Computed values

According to hybrid DFT (HSE06), rhombohedral Ba2LaRuO6 [R-3] (-1.5% biaxial strain in the (0001) plane) (remark: not the ground state) has an a of 5.970 Å, a lattice parameter c of 14.94 Å, a calculated density of 6.597 g/cc, an average distance from each atom to its closest neighbor of 2.142 Å, a shortest center-to-vertex distance in the Ba coordination polyhedron of 2.748 Å and a longest Ba–neighbour distance in the first coordination sphere of 3.087 Å.
According to DFT (r2SCAN), trigonal Co2Zn2Ge [P-3m1] has an a of 3.936 Å, a lattice parameter c of 4.944 Å, a calculated density of 8.042 g/cc and an average distance from each atom to its closest neighbor of 2.397 Å.